When W(CO)6 adsorbed on a full inhibitor layer of aniline (bound by aniline → C6H6N* + ½ H2; 4.5 per nm²) on bare TiN(100) surface (1.78 nm² cell, gas at 10 Pa) is calculated with transition-state theory on optB88-vdW//r2SCAN+rVV10 (remark: not checked against measurements; its electronic state is in doubt; with estimated vibrations), the log10 of the equilibrium fractional coverage by the intact molecule, ignoring reactions (250 °C) is -9.5.
When trimethoxy(propyl)silane adsorbed on native oxide of Co metal (wurtzite CoO(0001) model, 5.7 bridging OH groups per nm²) (1.40 nm² cell) is calculated with transition-state theory on optB88-vdW//r2SCAN+rVV10 (remark: not checked against measurements; includes a rearrangement of the surface; this method nearly closes the oxide's gap), the Arrhenius activation energy of molecular desorption (250 °C) is 1.34 eV, the log10 of the rate constant of molecular desorption in s⁻¹ (150 °C) is 6.5, the log10 of the rate constant of molecular desorption in s⁻¹ (250 °C) is 9.6, the log10 of the rate constant of molecular desorption in s⁻¹ (350 °C) is 11.7 and the log10 of the rate constant of molecular desorption in s⁻¹ (450 °C) is 13.1.
When the reaction [C12H28NSi]* + MoO2Cl2 → Cl* + [C12H28NSi]MoO2Cl* at a full inhibitor layer of (dimethylamino)dimethyl(octyl)silane (bound by SiMe2(nOct)(NMe2) → SiC12H28N* + ½ H2; 2.6 per nm²) on Mo(110) (clean surface) (1.54 nm² cell, gas at 10 Pa) is calculated with transition-state theory on rev-vdW-DF2//r2SCAN+rVV10 (remark: not checked against measurements; from a constrained structure, not a true saddle; the adsorbed precursor is ionized, so this holds only at about one per cell; the product can fall back, so it assumes a further step that takes 1 s; the top may be a constrained point on the way into the layer; with estimated vibrations), the log10 of the net rate per site in s⁻¹, ignoring competing reactions (250 °C) is -11.0, the log10 of the net rate per site in s⁻¹, ignoring competing reactions (400 °C) is -11.8 and the log10 of the net rate per site in s⁻¹, ignoring competing reactions (550 °C) is -12.2.
We ran r2SCAN+rVV10 on the reaction [C6H6N]* + MoCl5 → Cl* + [C6H6N]MoCl4 at a full inhibitor layer of aniline (bound by aniline + OH* → C6H6N* + H2O; 3.3 per nm²) on La2O3(0001) (hexagonal, hydroxylated, 10.0 OH/nm²) (1.20 nm² cell) (remark: not checked against measurements; other bonds change too; the slab has a lower form; the surface has many forms, and lower ones may exist) and found that its reaction energy (from the separated reactants to the adsorbed products) is -3.05 eV and its reaction energy (from the separated reactants to the separated products) is -2.01 eV.
We ran transition-state theory on optB88-vdW//r2SCAN+rVV10 on the reaction Mo(NtBu)2(NMe2)2 → Mo(NtBu)2(NMe2)* + NMe2* (Mo(NtBu)2(NMe2)2 = bis(tert-butylimido)bis(dimethylamido)molybdenum) at a full inhibitor layer of aniline (bound by aniline → C6H6N* + ½ H2; 2.7 per nm²) on W(110) (clean surface) (1.48 nm² cell, gas at 10 Pa) (remark: not checked against measurements; with estimated vibrations) and found that its log10 of the net rate per site in s⁻¹, ignoring competing reactions (150 °C) is -21.6, its log10 of the net rate per site in s⁻¹, ignoring competing reactions (250 °C) is -18.7 and its log10 of the net rate per site in s⁻¹, ignoring competing reactions (350 °C) is -16.8.
We ran ωB97M-V//r2SCAN+rVV10 on the reaction C6H6N* + H2O → aniline + OH* at a full inhibitor layer of aniline (bound by aniline + OH* → C6H6N* + H2O; 4.2 per nm²) on a-HfO2 (6.7 OH/nm²) (1.19 nm² cell) (remark: r2SCAN+rVV10 missed its lab check on layers' densities and losses; one patch of a glass that a learned potential made) and found that its reaction energy (from the separated reactants to the adsorbed products) is -0.58 eV, its reaction energy (from the separated reactants to the separated products) is -0.04 eV and its desorption energy of the gaseous product is 0.55 eV.
When the reaction Ru(tmm)(CO)3 → Ru(tmm)(CO)2* + CO* (Ru(tmm)(CO)3 = tricarbonyl(trimethylenemethane)ruthenium) at a full inhibitor layer of (tert-butyl)(dimethylamino)dimethylsilane (bound by SiMe2(tBu)(NMe2) → SiC8H20N* + ½ H2; 1.9 per nm²) on Ru(0001) (clean surface) (1.57 nm² cell) is calculated with r2SCAN+rVV10 (remark: not checked against measurements; the inhibitors move aside, over an unknown barrier), the reaction energy (from the separated reactants to the adsorbed products) is -2.20 eV.
We ran rev-vdW-DF2//r2SCAN+rVV10 on the reaction HfCp(NMe2)3 → Hf(C5H5)(NMe2)2* + NMe2* (HfCp(NMe2)3 = (cyclopentadienyl)tris(dimethylamido)hafnium) at a full inhibitor layer of butyltrihydroxysilane (bound by Si(nBu)(OH)3 → SiC4H11O3* + ½ H2; 5.4 per nm²), less one molecule per cell, on Cu(111) (clean surface) (1.48 nm² cell) (remark: not checked against measurements; a surface atom is drawn up, over an unknown barrier; from a constrained structure, not a true saddle; the inhibitors move aside, over an unknown barrier; the reference layer relaxed to a lower form) and found that its transition-state energy (relative to the separated reactants) is 3.55 eV, its activation barrier (from the adsorbed state) is 4.05 eV and its shift of the transition-state energy by the inhibitor (inhibited less uninhibited surface, each at its best site) is 3.74 eV.
We ran HSE06-D3(BJ)//r2SCAN+rVV10 on the reaction O-H* + Ru(acac)3 → O-Ru(acac)2* + Hacac (Ru(acac)3 = tris(acetylacetonato)ruthenium) on amorphous Al2O3 with 7.2 OH per nm² (2.22 nm² cell) (remark: not checked against measurements; one patch of a glass that a learned potential made; other bonds change too; the product isn't quite the equation's; the slab has a lower form) and found that its reaction energy (from the separated reactants to the separated products) is 0.51 eV.
We ran transition-state theory on rev-vdW-DF2//r2SCAN+rVV10 on the reaction Ge-H* + HfCl4 → Ge-Cl* + HfHCl3 on Ge(100)-(2×1) with H-Ge-Ge-H surface dimers (one H per dimer atom) (1.28 nm² cell, gas at 10 Pa) (remark: this method missed its lab check on sticking probabilities) and found that its Arrhenius activation energy of the reaction from the adsorbed state (250 °C) is 1.07 eV, its log10 of the rate constant of the reaction from the adsorbed state in s⁻¹ (250 °C) is 1.9, its log10 of the reverse rate constant in s⁻¹ (250 °C) is 11.7 and its log10 of the reaction probability per collision (250 °C) is -11.2.
We ran transition-state theory on HSE06-D3(BJ)//r2SCAN+rVV10 on bis(acetylacetonato)dioxomolybdenum adsorbed on hydroxylated monoclinic ZrO2(-111), with 4.5 bridging OH per nm² (1.33 nm² cell, gas at 10 Pa) (remark: not checked against measurements; includes a rearrangement of the surface) and found that its log10 of the equilibrium fractional coverage by the intact molecule, ignoring reactions (250 °C) is 0.0.
We ran r2SCAN+rVV10 on tetrakis(dimethylamido)hafnium adsorbed on a full inhibitor layer of butanethiol (bound by BuSH → C4H9S* + H*; 4.4 per nm²) on bare NiSi(010) surface, indexed in Pnma with b as the shortest axis (1.13 nm² cell) (remark: crowded by its periodic images; the slab has a lower form) and found that its shortest distance from the molecule's H to an inhibitor's H is 2.18 Å, its height of the precursor's Hf above the undisturbed layer's top heavy atom is 2.4 Å and its net Bader charge of the adsorbed molecule is 0.02 e.
We ran ωB97M-V//r2SCAN+rVV10 on H2 adsorbed on Si(100)-(2×1), with one H on each dimer atom, carrying the product of Ru(dmbd)(CO)3 → Ru(dmbd)(CO)2* + CO (1.18 nm² cell) (remark: not checked against measurements) and found that its molecular adsorption energy (negative if bound) is -0.11 eV.
When the initial uptake of tetrakis(tert-butoxo)hafnium with no inhibitor on clean (111) surface of copper in comparison with amorphous InGaZnO4 bearing 6.9 OH per square nanometer (precursor at 10 Pa) is calculated with transition-state theory on optB88-vdW//r2SCAN+rVV10 (no better than guessing on published processes) (remark: r2SCAN+rVV10 missed its lab check on sticking probabilities; first steps on ideal surfaces, not a film's selectivity; one patch of a glass that a learned potential made; the slab has a lower form; this approach missed its lab check on selectivity; uptake on InGaZnO4 may be too high), the log10 of the uptake rate on Cu(111) over that on InGaZnO4 (150 °C) is -0.5.
When the reaction O-H* + Ru(EtCp)2 → O-Ru(EtCp)* + EtCpH (Ru(EtCp)2 = bis(ethylcyclopentadienyl)ruthenium) at a full inhibitor layer of pyridine (bound by pyridine → pyridine*; 1.9 per nm²), less one molecule per cell, on disordered RuO2 layer on Ru(0001), with 3.8 OH per nm² (a model of ruthenium's native oxide) (1.57 nm² cell) is calculated with r2SCAN+rVV10 (remark: one patch of a glass that a learned potential made), the Bader charge of the reacting H atom at the transition state is 0.39 e, the Bader charge of the reacting Ru atom at the transition state is 0.90 e and the Bader charge of the reacting C atom at the transition state is -0.16 e.
When bis(ethylcyclopentadienyl)ruthenium adsorbed on Si0.5Ge0.5(100) with Si-OH and Ge-H on every dimer, zigzagging between the two sides of the row (1.22 nm² cell) is calculated with optB88-vdW//r2SCAN+rVV10 (remark: not checked against measurements; one random arrangement of the alloy), the molecular adsorption energy (negative if bound) is -1.15 eV.
We ran transition-state theory on r2SCAN+rVV10 on H2 adsorbed on amorphous Si3N4 with 4.3 NH2 and 4.3 NH per nm², carrying the product of N-H* + Ru(dmpd)2 → N-Ru(dmpd)* + Hdmpd (1.16 nm² cell, gas at 10 Pa) (remark: not checked against measurements; one patch of a glass that a learned potential made; the precursor's own reaction is doubtful; the slab has a lower form) and found that its log10 of the equilibrium fractional coverage by the intact molecule, ignoring reactions (250 °C) is -9.7.
When the reaction C4H11O2Si* + H2O → C4H12O3Si + H* at a full inhibitor layer of butyltrihydroxysilane (bound by Si(nBu)(OH)3 + H* → SiC4H11O2* + H2O; 2.8 per nm²) on a-SiO2 (4.1 OH/nm²) (1.45 nm² cell, gas at 10 Pa) is calculated with transition-state theory on rev-vdW-DF2//r2SCAN+rVV10 (remark: r2SCAN+rVV10 missed its lab check on layers' densities and losses; one patch of a glass that a learned potential made; the slab has a lower form), the Arrhenius activation energy of the reaction from the adsorbed state (250 °C) is 1.55 eV, the log10 of the rate constant of the reaction from the adsorbed state in s⁻¹ (250 °C) is -3.6, the log10 of the reverse rate constant in s⁻¹ (250 °C) is 2.0, the Arrhenius activation energy of desorption of the gaseous product (250 °C) is 1.10 eV, the log10 of the rate constant of desorption of the gaseous product in s⁻¹ (250 °C) is 9.3 and the log10 of the reaction probability per collision (250 °C) is -13.3.
We ran optB88-vdW//r2SCAN+rVV10 on the reaction [C4H9S]* + MoCl5 → Cl* + [C4H9S]MoCl4 at a full inhibitor layer of butanethiol (bound by BuSH → C4H9S* + ½ H2; 6.5 per nm²) on bare NiAl(110) surface (0.92 nm² cell) (remark: not checked against measurements; an inhibitor lifts off the surface, over an unknown barrier; from a constrained structure, not a true saddle; includes a rearrangement of the surface; the top is only an upper limit; the top may be a constrained point on the way into the layer) and found that its transition-state energy (relative to the separated reactants) is 0.94 eV.
When the reaction O-H* + Ru(PhEt)(Et-chd) → O-Ru(Et-chd)(PhEt·H)* (Ru(PhEt)(Et-chd) = (1-ethyl-1,4-cyclohexadiene)(ethylbenzene)ruthenium) on SiC (4H polytype, (0001) surface, one OH bound to each top Si) (0.98 nm² cell, gas at 10 Pa) is calculated with transition-state theory on HSE06-D3(BJ)//r2SCAN+rVV10 (remark: r2SCAN+rVV10 missed its lab check on sticking probabilities; a lower path may exist; crowded by its periodic images; on the hexagonally stacked one of this polytype's two terraces; with estimated vibrations), the log10 of the rate constant of the reaction from the adsorbed state in s⁻¹ (250 °C) is -10.4.
When HfCl4 adsorbed on a full inhibitor layer of bis(dimethylamino)dimethylsilane (bound by SiMe2(NMe2)2 + H* → SiC4H12N* + C2H7N; 1.4 per nm²), less one molecule per cell, on Cu2O(100) with bridging OH at an areal density of 5.6/nm², standing in for copper's native oxide (1.43 nm² cell) is calculated with r2SCAN+rVV10 (remark: not checked against measurements), the molecular adsorption energy (negative if bound) is -1.91 eV.
We ran rev-vdW-DF2//r2SCAN+rVV10 on the reaction MoOCl3* + H2 → MoHOCl2* + HCl on amorphous Ta2O5 with an OH density of 4.7 per nm², holding the product of O-H* + MoOCl4 → O-MoOCl3* + HCl (1.27 nm² cell) (remark: not checked against measurements; a lower path may exist; one patch of a glass that a learned potential made; the precursor's own reaction is doubtful; the slab has a lower form) and found that its activation barrier (from the adsorbed state) is 1.01 eV and its transition-state energy (relative to the separated reactants) is 0.93 eV.
When tetrakis(dimethylamido)hafnium adsorbed on a full inhibitor layer of butylphosphonic acid (bound by BuPO3H2 + OH* → PC4H10O3* + H2O; 3.4 per nm²), less one molecule per cell, on amorphous MoO3 with 4.1 OH per nm² (a model of molybdenum's native oxide) (1.46 nm² cell) is calculated with r2SCAN+rVV10 (remark: not checked against measurements; may be too low, as electrons probably enter the slab's coarsely sampled conduction band; one patch of a glass that a learned potential made; the reference layer relaxed to a lower form), the molecular adsorption energy (negative if bound) is -1.95 eV.
We ran transition-state theory on HSE06-D3(BJ)//r2SCAN+rVV10 on the reaction Ru(acac)2* + H2 → RuH(acac)* + Hacac on AlN(0001), with NH2 on three in four of the top Al atoms and NH3 on the rest, carrying the product of N-H* + Ru(acac)3 → N-Ru(acac)2* + Hacac (1.00 nm² cell, gas at 10 Pa) (remark: not checked against measurements; a lower path may exist; the polar slab has an unscreened field; the precursor's own reaction is doubtful) and found that its Arrhenius activation energy of the reaction from the adsorbed state (250 °C) is 0.96 eV, its log10 of the rate constant of the reaction from the adsorbed state in s⁻¹ (250 °C) is 1.1, its log10 of the reverse rate constant in s⁻¹ (250 °C) is 13.0 and its log10 of the reaction probability per collision (250 °C) is -12.2.
We ran rev-vdW-DF2//r2SCAN+rVV10 on the reaction N-H* + Hf(OtBu)4 → N-Hf(OtBu)3* + tBuOH (Hf(OtBu)4 = tetrakis(tert-butoxo)hafnium) on a-Si2N2O with mixed termination (1.7 NH2 + 3.4 OH + 3.4 NH per nm²) (1.18 nm² cell) (remark: not checked against measurements; its edge-sharing tetrahedra may be unusually reactive; one patch of a glass that a learned potential made; the slab has a lower form) and found that its reaction energy (from the separated reactants to the adsorbed products) is -0.78 eV, its reaction energy (from the separated reactants to the separated products) is 0.03 eV, its reaction energy (from the separated reactants to the separated products, with the surface annealed) is -0.11 eV and its desorption energy of the gaseous product is 0.81 eV.